Computed values

With ωB97M-V//ωB97X-D3(BJ), we obtain for the gas-phase ion-pair formation e⁻ + SnMe2(SiH3) → SnMe(SiH3)⁺ (rearranged) + CH3⁻ + e⁻ (remark: not checked against measurements) a reaction threshold energy from thermochemistry at 0 K of 8.79 eV.